Computed values

When the reaction N-H* + Ru(tmm)(CO)3 → N-Ru(CO)3(tmm·H)* (Ru(tmm)(CO)3 = tricarbonyl(trimethylenemethane)ruthenium) at a full inhibitor layer of dichlorodimethylsilane (bound by SiMe2Cl2 + H* → SiC2H6Cl* + HCl; 2.6 per nm²), less one molecule per cell, on a-Si3N4 with 4.3 NH2/nm² and 4.3 NH/nm² (1.16 nm² cell, gas at 10 Pa) is calculated with transition-state theory on rev-vdW-DF2//r2SCAN+rVV10 (remark: not checked against measurements; from a constrained structure, not a true saddle; its edge-sharing tetrahedra may be unusually reactive; one patch of a glass that a learned potential made; the product can fall back, so it assumes a further step that takes 1 s; the slab has a lower form; the true top may be higher; with estimated vibrations), the log₁₀ of the net reaction rate per surface site (s⁻¹) at 150 °C, side reactions ignored is -16.0, the log₁₀ of the net reaction rate per surface site (s⁻¹) at 250 °C, side reactions ignored is -15.6 and the log₁₀ of the net reaction rate per surface site (s⁻¹) at 350 °C, side reactions ignored is -15.2.
We ran scalar-relativistic r2SCAN on an isolated pair of neutral Al and Fe atoms (lowest electronic state found, positive if the Fe end is positive) and found that its dipole moment at R = 1 Å is 2.40 D, its dipole moment at R = 1.1 Å is 2.27 D, its dipole moment at R = 1.2 Å is -1.15 D, its dipole moment at R = 1.3 Å is -0.63 D, its dipole moment at R = 1.4 Å is -0.30 D and its dipole moment at R = 1.5 Å is -0.08 D.
We ran B2GP-PLYP-D3(BJ)//ωB97X-D3(BJ) on the gas-phase dissociation LaCl2(OiPr) → LaCl(OiPr) + Cl (remark: not checked against measurements) and found that its bond dissociation energy (BDE) at 0 K is 5.23 eV.
When the reaction SiMe3(NEt2) → SiMe3* + NEt2* (SiMe3(NEt2) = (diethylamino)trimethylsilane) on amorphous Al2O3 with 7.2 OH per nm² (1.11 nm² cell) is calculated with optB88-vdW//r2SCAN+rVV10 (remark: not checked against measurements; one patch of a glass that a learned potential made; the slab has a lower form), the adsorbed-product state energy with respect to the isolated reactants (with annealing of the surface) is -1.09 eV.